Computed values

Calculations on HfCp2Me2 adsorbed on β-Si3N4(0001) with 6.0 F and 6.0 NH per nm² (adsorbed as the whole molecule, 0.67 per square nanometre) with rev-vdW-DF2//r²SCAN+rVV10 (remark: not checked against measurements; at best metastable, as a reacted form is lower in r2SCAN+rVV10) yield an E_slab+ads − E_slab − E_ads,free of -0.48 eV.